Calculated properties

formula, space group, theory, result, experiment
CsS2Y, R-3m, PET-OMat-S (machine-learned potential), directionally averaged lattice thermal conductivity κ_L at 300 K 2.939 W m-1 K-1; κ_lat ⊥ c at 300 K 3.242 W m-1 K-1; lattice thermal conductivity κ_L along c at 300 K 2.333 W m-1 K-1; average lattice thermal conductivity of the isotopically pure crystal at 300 K 2.945 W m-1 K-1, -
corundum vanadium sesquioxide, -, DFT (r2SCAN), density of states N(E) averaged over approximately E_F ± 0.2 eV 0.500 states/eV per atom; spin polarization ratio near the Fermi energy 100 %; max. atomic spin moment m_s 1.660 μB, ordered moment 1.2 μB (for V)